DFT (PBEsol) gives CuZr (Pm-3m) (+0.5% [110] uniaxial strain) a density of electronic states g(E) within roughly 0.2 eV on either side of the Fermi level of 1.344 states/eV per atom, a mean Fermi velocity ⟨vF⟩ of 3.060 10⁵ m/s, an energy difference ΔE with respect to the unstrained lattice of 0.027 meV/atom and a uniaxial stress (tension positive) of 0.271 GPa.
PBE+D3 gives cubic perovskite CsCuCl3 a density of electronic states g(E) within roughly 0.2 eV on either side of the Fermi level of 0.361 states/eV per atom, a G_VRH of 18.70 GPa, a Hill Young's modulus EH of 48.18 GPa, a single-crystal elastic constant C11 of 54.31 GPa, a single-crystal elastic constant C12 of 29.71 GPa and a single-crystal elastic constant C44 of 24.77 GPa.
r2SCAN meta-GGA predicts that KLaRu2O6 (P4/mmm) has a density of electronic states g(E) within roughly 0.2 eV on either side of the Fermi level of 0.661 states/eV per atom.
r²SCAN+D3(BJ) gives GaSe (P63/mmc) (starting from the NiAs-type structure) a density of electronic states g(E) within roughly 0.2 eV on either side of the Fermi level of 0.269 states/eV per atom, a mean Fermi velocity ⟨vF⟩ of 8.747 10⁵ m/s and a total energy with respect to the P-6m2 structure of 276.4 meV/atom.
DFT (PBE) predicts that Li2BiNbO6 (P4/m) (remark: doubtful) has a density of electronic states g(E) within roughly 0.2 eV on either side of the Fermi level of 0.037 states/eV per atom.
DFT (PBE) predicts that NbMoN2 (P-3m1) has a density of electronic states g(E) within roughly 0.2 eV on either side of the Fermi level of 0.412 states/eV per atom and a mean Fermi velocity ⟨vF⟩ of 5.888 10⁵ m/s.
DFT (PBE) gives TaMoCo3Ni3 (Pm) (biaxial ε∥ = -1.5%, (001) plane) a density of electronic states g(E) within roughly 0.2 eV on either side of the Fermi level of 0.664 states/eV per atom, an energy difference ΔE with respect to the unstrained lattice of 7.794 meV/atom and an avg. in-plane stress (+ = tension) of -7.066 GPa.
DFT-LDA gives Pt2In3Sn (R3m) a density of electronic states g(E) within roughly 0.2 eV on either side of the Fermi level of 0.401 states/eV per atom.